{"compound": "decomposition step of surface-bound cyclic C(CH3)CH2CH2CHCHCH to cyclic C(CH3)CH2CHCHCHCH plus adsorbed H on Mo(110)", "method": "rev-vdW-DF2", "remark": "not checked against measurements", "reaction energy with each species adsorbed separately [eV]": -0.57}